First-principles data

Mo self-diffusion in bulk bcc Mo; DFT (PBEsol) (remark: the same calculation in r2SCAN missed its lab check); migration barrier of the Mo self-interstitial 0.03 eV